Calculated properties

Fe-Pt-Ni-Ag compound Fe3Pt6Ni2Ag (C2/m), biaxial ε∥ = -2.4%, (010) plane by DFT-PBE -> density of states within about 0.4 eV of the Fermi energy 0.900 states/eV per atom, degree of spin polarisation around EF -49.66 %, largest single-site spin moment (m_max) 3.171 μ_B, elastic strain energy 18.66 meV atom⁻¹, direction-averaged in-plane stress σip (positive for tension) -8.560 GPa